DFT results

Li6Cd3In in P21/m; DFT-r2SCAN; root-mean-square Fermi velocity: 7.77 10⁵ m/s; plasma frequency along a: 4.76 eV; plasma frequency along b: 5.66 eV; plasma frequency along c: 4.46 eV
Ag2InAlO4 in P-3m1; DFT-r2SCAN; net magnetic moment: 0.0 μB per atom
Sc3Hf5N8 in R-3m; Meep, on r2SCAN; wire-grid extinction ratio at 248 nm: 19.9 dB; wire-grid transmittance at 248 nm: 54 %
Ag2CdSiTe4 in I-4; r2SCAN, of the electrons alone, at long wavelengths; birefringence: 0.001; refractive index: 3.013
DyPaO4 in I41/amd; DFT-HSE06 (remark: 4f levels left out); computed band gap: 4.5 eV
Ti6InBi in Amm2; DFT-PBEsol; net magnetic moment: 0.0 μB per atom
CdI2-type hafnium disulfide; Boltzmann equation in r2SCAN+D4; share of the lattice thermal conductivity that is tunnelling between modes at 300 K by the Boltzmann equation in r2SCAN: 1.00 %; mean lattice thermal conductivity at 300 K by the Boltzmann equation in r2SCAN: 13.04 W/(m K); mean width of the phonons, as a share of their frequency, in r2SCAN with dispersion forces at 300 K: 2.9 %; lattice thermal conductivity in its worst direction at 300 K by the Boltzmann equation in r2SCAN: 1.97 W/(m K); ratio of the lattice thermal conductivity in r2SCAN with dispersion forces at 300 K in the best direction to that in the worst: 9.4
Tl2TiO3 in Pnma; r2SCAN+rVV10; volume: 19 Å³ per atom
Cs4In2S5 in P-1; DFT-HSE06; computed band gap: 3.3 eV
CoMnV4O12 in C2; Boltzmann equation in the hybrid HSE06; share of the lattice thermal conductivity that is tunnelling between modes at 300 K by the Boltzmann equation in HSE06: 19.70 %; mean width of the phonons, as a share of their frequency, in HSE06 at 300 K: 3.6 %
Ca5GeSi2 in I4/mcm; DFT-PBEsol; bulk modulus: 42 GPa
disodium cyanamide in C2/m; DFT-r2SCAN; lattice thermal conductivity in its best direction at 300 K by the Boltzmann equation in r2SCAN: 6.28 W/(m K)
In3Se2S2 in R-3m; DFT-r2SCAN; net magnetic moment: 0.0 μB per atom
LiSb2Te4 in R-3m; r2SCAN+rVV10, from the Fermi surface; mean plasma frequency: 3.04 eV
Mn3Ga2Al2 in I4/mmm; time-dependent r2SCAN; main peak of electron energy loss by TDDFT: 17.2 eV
Fe3Co4Ge2 in P-3m1; DFT-r2SCAN; mean ε2 of the transitions between bands from 800 to 2500 nm: 19.6; mean absorption of a small sphere in water from 700 to 1350 nm: 6.99 μm² per μm³; mean absorption of a small sphere in water from 400 to 700 nm: 14.5 μm² per μm³